## ordered Ge0.2Si0.8C in R3m
PET-OMat-S (machine-learned potential) results
remark: without LO-TO splitting
highest zone-center phonon: 901 cm⁻¹